Calculated properties

formula & case & method & remark & net Co growth per cycle at 400 °C [atoms/nm²] & net Si growth per cycle at 400 °C [atoms/nm²] \\
\hline
thermal ALD of CoSi2 on Co/Si-terminated CoSi2(110) using Co(CH2CHCH2)(CO)3, Si2Cl6 and H2 in sequence & doses: 10 Pa for 2 s then 100 Pa for 10 s then 100 Pa for 10 s, with 5 s purges & a mean-field microkinetic model on r2SCAN+rVV10//rev-vdW-DF2 (worse than guessing on published processes) & this model missed its lab check; the model has no sink for the precursor's carbon, so any that stays limits growth; self-limited growth, with solid C favoured & 0.39 & 0.78 \\